formula, case, theory, remark, optical transition level for charge 0 → -1 above E_V of 4H-SiC [eV], "reorganization energy in the final charge state, q = 0 → -1 [eV]", optical transition level for charge -1 → 0 above E_V of 4H-SiC [eV], "reorganization energy in the final charge state, q = -1 → 0 [eV]", "total mass-weighted displacement, 0/-1 [amu^½ Å]"
interstitial H near SiO2 on the (0001) and (000-1) faces of 4H-SiC, "4.7 Å into the 4H-SiC from interface 2, the C face, (000-1), of 4H-SiC against SiO2, bonded to 1 C + 1 Si at charge +1, bonded to 3 Si at charge -1", DFT-HSE06, one site in one model; a metastable level; this method missed its lab check, 1.98, 0.75, 0.60, 0.63, 1.1